DFT results

gaseous tetramethylgermane (GeMe4), Ge atom (bonded to 4 C), one molecule in free space; PBEsol ΔSCF on r2SCAN+rVV10 geometries (remark: a 3p hole stands in for the 3d one); germanium 3d5/2 ionisation energy referred to the vacuum level and calibrated against one measured line: 35.43 eV; Ge 3d5/2 core-level shift with respect to Ge bound to 4 H atoms in gaseous GeH4: -1.42 eV